First-principles data

At the r²SCAN+rVV10 level, Sc2Ge2Se2S3 [P3m1] (+0.5% biaxial strain in the (0001) plane) shows an atomic volume of 21.8 A^3/atom. According to GGA-PBEsol, SnTe2 [Fd-3m] has an atomic volume of 30.4 A^3/atom.